DFT results

crystal, symmetry, case, functional, remark, ν at 50% cumulative κL [THz], phonon mean free path (MFP) at which cumulative κ reaches 50% of the total [nm]
wurtzite gallium nitride, P63mc, "La_{Ga} defect, q = +1, S = 1/2, n_def = 1 × 10²⁰ cm⁻³, T = 300 K, RTA solution, no scattering by free electrons or holes", HSE06 (partly with r2SCAN force constants) + T-matrix and Boltzmann transport, "the same calculation in r2SCAN missed its lab check on dopants that give free carriers; the defect's scattering is probably a little low; leaves out scattering by the defect's spin or reorientation; rough, as its electronic state depends on the k-points", 3.6, 120
hexagonal indium nitride, -, "Hf_{In} defect, charge state +1, free-carrier scattering neglected, defect concentration 1 × 10²⁰ cm⁻³, T = 300 K, RTA", HSE06 (partly with r2SCAN force constants) + T-matrix and Boltzmann transport, the same calculation in r2SCAN missed its lab check on dopants that give free carriers; the defect's scattering is probably a little low, 2.4, 210
zinc-blende GaSb, F-43m, "Co on Ga's site, charge -1, 3 unpaired electrons, no free-carrier scattering, 1e20 defects/cm³, 300 K, relaxation-time approximation", r2SCAN + T-matrix and Boltzmann transport, this method missed its lab check on dopants that give free carriers; the defect's scattering is probably a little low; leaves out scattering by the defect's spin or reorientation, 1.1, 520
zinc-blende ZnSe, F-43m, "Sn_{Se} defect, RTA at 300 K, 1×10^20 uncharged defects per cm³, each with 2 unpaired electrons", r2SCAN + T-matrix and Boltzmann transport, "this method missed its lab check; leaves out scattering by the defect's spin or reorientation; rough, as its electronic state depends on the k-points; rough, as a distortion around the defect is nearly unstable", 2.1, 45
wurtzite beryllium oxide, P63mc, "La_{Be} defect, charge state +1, free-carrier scattering neglected, defect concentration 1 × 10²⁰ cm⁻³, T = 300 K, RTA", PBEsol (partly with r2SCAN force constants) + T-matrix and Boltzmann transport, the same calculation in r2SCAN missed its lab check on dopants that give free carriers; the defect's scattering is probably a little low, 9.9, 32
rutile tin dioxide, P42/mnm, "Ga_{Sn} defect, charge state +1, free-carrier scattering neglected, defect concentration 1 × 10²⁰ cm⁻³, T = 300 K, RTA", PBEsol (partly with r2SCAN force constants) + T-matrix and Boltzmann transport, the same calculation in r2SCAN missed its lab check on dopants that give free carriers; the defect's scattering is probably a little low, 2.5, 46
zinc-blende indium phosphide, F-43m, "Al_{i} defect, q = +2, S = 1/2, n_def = 1 × 10²⁰ cm⁻³, T = 300 K, RTA solution, no scattering by free electrons or holes", PBEsol (partly with r2SCAN force constants) + T-matrix and Boltzmann transport, the same calculation in r2SCAN missed its lab check on dopants that give free carriers; the defect's scattering is probably a little low; leaves out scattering by the defect's spin or reorientation, 1.0, 590
4H-silicon carbide, -, "Pt_{i} defect, 4H polytype, neutral, 1×10²⁰ defects/cm³, 300 K, RTA", r2SCAN + T-matrix and Boltzmann transport, this method missed its lab check, 4.4, 82
c-indium oxide, -, "B_{In} defect, C2-symmetric In site, charge +3, 1 unpaired electron, B relaxed off the site, no free-carrier scattering, 1e20 defects/cm³, 300 K, relaxation-time approximation", HSE06 (partly with r2SCAN force constants) + T-matrix and Boltzmann transport, the same calculation in r2SCAN missed its lab check on dopants that give free carriers; the defect's scattering is probably a little low; leaves out scattering by the defect's spin or reorientation, 1.2, 180
zinc-blende aluminum antimonide, -, "Fe_{Al} defect, within the relaxation time approximation at 300 K, 1 × 10^20 defects per cm^3, each with charge -1 and 4 unpaired electrons, no scattering by free carriers", r2SCAN + T-matrix and Boltzmann transport, this method missed its lab check on dopants that give free carriers; the defect's scattering is probably a little low; leaves out scattering by the defect's spin or reorientation, 1.4, 250
BN, F-43m, "Fe on B's site, charge -2, 3 unpaired electrons, no free-carrier scattering, 1e20 defects/cm³, 300 K, relaxation-time approximation", r2SCAN + T-matrix and Boltzmann transport, this method missed its lab check on dopants that give free carriers; the defect's scattering is probably a little low; leaves out scattering by the defect's spin or reorientation, 9.3, 120
wurtzite aluminum nitride, P63mc, "Co_{i} defect, charge state -1, free-carrier scattering neglected, defect concentration 1 × 10²⁰ cm⁻³, T = 300 K, RTA", r2SCAN + T-matrix and Boltzmann transport, this method missed its lab check on dopants that give free carriers; the defect's scattering is probably a little low, 2.9, 500